a 6-atom Mo cluster on bare TiN(111), ending in Ti, lowest heaped or upright form; GGA-PBEsol (remark: the slab's magnetism may be an artefact); shortest Mo-Mo distance within the cluster 2.28 Å; shortest distance to a surface Ti atom 2.46 Å; net Bader charge on the cluster -2.53 e; net Hirshfeld spin moment on the cluster 0.0 μB; adhesion energy against the free cluster frozen in this shape (positive if bound) 18.42 eV